Calculated properties

PBEsol run on PdInO2 [P6_3/mmc] finished: bulk modulus B0 = 143 GPa
N12 run on calcium disulphide [Immm] finished: bulk modulus B0 = 49 GPa
HISS run on potassium metagallate [Pna2_1] finished: bulk modulus B0 = 72 GPa
PBEsol run on InVSe2 [P-6m2] finished: bulk modulus B0 = 57 GPa
PBEsol run on Mn2FeOsSi8 [I4/mmm] finished: bulk modulus B0 = 191 GPa
PBEsol run on V6AlSn [Amm2] finished: bulk modulus B0 = 168 GPa
PBEsol run on ZrMoSi2 [P21/m] finished: bulk modulus B0 = 180 GPa
PET-MAD-S 1.6 (machine-learned potential) run on BaCaH2O2At2 [Cm] finished: bulk modulus B0 = 20 GPa
HSE06 run on HfNiGa [I4mm] finished: bulk modulus B0 = 144 GPa
PET-OMat-S (machine-learned potential) run on MgRuIrGe [F-43m] finished: bulk modulus B0 = 187 GPa
r2SCAN run on CuPbBi [F-43m] finished: bulk modulus B0 = 60 GPa
MACE-MPA-0 (machine-learned potential) run on Sr2Sn3O8 [C2/m] finished: bulk modulus B0 = 100 GPa